o-Hf₀.₅Zr₀.₅O₂ (Pbcn), film constrained in plane to the (101) net of the polar phase, biaxially strained by +2%, own lowest-energy orientation, alloy modeled by one Hf₁₆Zr₁₆O₆₄ SQS
functional: r²SCAN+rVV10
mean Bader net atomic charge on hafnium: 2.74 e
mean Bader net atomic charge on zirconium: 2.70 e
mean Bader net atomic charge on oxygen: -1.36 e